Computed values

When the reaction Al(CH3)2* + F* + CH4(g) → Al(CH3)3* + HF(g) at a top Al atom (originally bonded to 5 F) on α-AlF3(01-12) (CN = 5 site) (A = 1.92 nm² per surface cell) is calculated with ωB97M-V//r2SCAN+rVV10 (remark: not checked against measurements; a state may be metastable; includes a rearrangement of the surface), the ligand uptake energy (negative = exothermic) is 3.02 eV. We ran DFT-r2SCAN on the complex formed by a C-on-O substitution and a H interstitial in monoclinic O2Zr (net charge +1, at the O lattice position having 3 Zr atoms 2.05 to 2.16 Å away) (remark: such values missed their lab check) and found that its ΔEB(O 1s) w.r.t. perfect bulk (initial-state approx., 1 atom, 1.9 Å from defect center) is 1.78 eV, its ΔEB(O 1s) w.r.t. perfect bulk (initial-state approx., 1 atom, 2.6 Å from defect center) is -0.06 eV, its ΔEB(O 1s) w.r.t. perfect bulk (initial-state approx., 1 atom, 2.7 Å from defect center) is 0.40 eV, its O 1s binding energy shift from the defect-free crystal in the initial-state approximation, for one atom 2.8 Å from the defect centre (lower value of 2 site types at this distance) is 0.15 eV, its initial-state O 1s core-level binding energy shift relative to the pristine crystal for an atom 2.8 Å from the defect center (higher value of 2 inequivalent site types at that distance) is 0.23 eV and its ΔEB(O 1s) w.r.t. perfect bulk (initial-state approx., 1 atom, 2.9 Å from defect center) is 0.26 eV.